First-principles data

amorphous SiO2 surface at a coverage of 4.1 OH per nm², surface O atom (bonded to Si; accepting an H bond from N, accepting an H bond from O; 0.4 Å below the adsorbate-free surface's top heavy atom) beside reacted Al(NMe2)3 (turned into C6H20AlN3 (with H2 from the slab, on O)), coverage 0.69 × 10¹⁴ cm⁻² by PBEsol ΔSCF on r²SCAN+rVV10 geometries (remark: its lab check passed, but had no case like this; one small patch, and a learned potential made the glass; the surface is metastable, as it has a lower form; other products may be lower) → oxygen 1s ionisation energy referred to the adsorbate-free surface's vacuum level after calibration against a single measured line 535.78 eV, oxygen 1s core-electron binding energy shift (ΔCEBE) from the same level in the substrate -2.38 eV